cotunnite lead chloride(001) slab [Pnma, no. 62], 14.9 Å slab | DFT-HSE06 | calculated VBM–CBM gap: 3.85 eV; vs experiment: bulk PbCl2 (orthorhombic, Pnma): band gap 4.88 eV (298 K)
rhombohedral NaLiPbGeCl$_{6}$ [R3, no. 146] | r²SCANh | calculated VBM–CBM gap: 4.25 eV